{"compound": "pristine W(110) compared with an amorphous Si3N4 surface carrying 4.3 NH2 and 4.3 NH groups per nm²", "system": "initial uptake of AlCl3 after the inhibitor aniline (100 Pa; a layer with a one-molecule gap in each cell wherever it stays), P_prec = 10 Pa", "method": "transition-state theory on optB88-vdW//r2SCAN+rVV10 (no better than guessing on published processes)", "remark": "r2SCAN+rVV10 missed its lab check on sticking probabilities; first steps on ideal surfaces, not a film's selectivity; one patch of a glass that a learned potential made; the slab has a lower form; this approach missed its lab check on selectivity; uptake on Si3N4 may be too high; uptake on W(110) may be too high", "log10 of the W(110)/Si3N4 uptake rate ratio at 150 °C": 0.0, "log10 of the W(110)/Si3N4 uptake rate ratio at 250 °C": 0.0, "log10 of the W(110)/Si3N4 uptake rate ratio at 350 °C": 0.0}